Simulation summary

crystal  theory  remark  segregation energy relative to the same defect in bulk RhAl (negative = favourable) [eV]
diffusion of the pair of substitutional Ru and a vacancy on Rh sites along the Σ5 (310)[001] symmetric tilt grain boundary in CsCl-type RhAl  DFT (PBEsol)  not checked against measurements  -0.18